Simulation summary

N on O's site in HfO2 (Pca21) (charge +2, spin 1/2, on the O site with 3 Hf at a mean 2.10 Å, about C1 symmetry, nucleus: Hf with 6 O at 2.05 to 2.20 Å and 1 N at 2.20 Å, 2.2 Å from the atom with the most spin) was studied in HSE06 (remark: the electron may be partly the host's own; the isotropic part lacks core polarization), where its ¹⁷⁷Hf HFC principal value A_ii (lowest in magnitude) equals -13.6 MHz, its intermediate-magnitude principal value of the ¹⁷⁷Hf hyperfine tensor equals -13.7 MHz and its largest-magnitude principal value of the ¹⁷⁷Hf hyperfine tensor equals -14.3 MHz.